Calculated properties

PBEsol on HSE06 geometries run on aluminium nitride, substitutional Ni impurity at the Al site, charge -1, spin 1, about Cs symmetry, nucleus: Al with 4 N at 1.89 to 1.90 Å, 4.95 Å from the atom with the most spin (remark: the isotropic part lacks core polarization) finished: isotropic ²⁷Al HFCC = 2.37 MHz, ²⁷Al anisotropic hyperfine constant b (A∥ = a + 2b) = 0.39 MHz